DFT results

1. Ba2AuO2I (11-20) surface (R-3m), 4.3 Å film: PBEsol calculated smallest valence-to-conduction band gap at the same k-point 2.292 eV